Simulation summary

Compound; Space group; Case; Theory; Remark; log10 of the equilibrium concentration of dissolved H in atoms per host atom at 100 °C; log10 of the equilibrium concentration of dissolved H in atoms per host atom at 400 °C; log10 of the equilibrium concentration of dissolved H in atoms per host atom at 800 °C
Zr; P63/mmc; H trapped at a vacancy, vacancies in equilibrium, under 1 bar of H2, if no compound forms; PBEsol on rescaled r2SCAN geometries; not checked against measurements; -21.7; -13.2; -9.3
Al; Fm-3m; H trapped at a vacancy, vacancies in equilibrium, under 1 bar of H2, if no compound forms; RPBE on rescaled r2SCAN geometries; not checked against measurements; -17.3; -10.7; -7.6